## a Si dangling bond (backed by three N) near the interface of SiO2 on Si3N4, 2.0 Å into the amorphous Si3N4 from interface 1
DFT-HSE06 results
remark: one site in one model; this method missed its lab check
vertical charge transition level above the VBM of amorphous Si<sub>3</sub>N<sub>4</sub> (charge 0 → -1): 4.01 eV
lattice relaxation energy following the vertical 0 → -1 transition: 1.23 eV
vertical charge transition level above the VBM of amorphous Si<sub>3</sub>N<sub>4</sub> (charge -1 → 0): 1.53 eV
lattice relaxation energy following the vertical -1 → 0 transition: 1.25 eV
mass-weighted structural difference between the equilibrium geometries in charge states 0 and -1: 1.9 amu^½ Å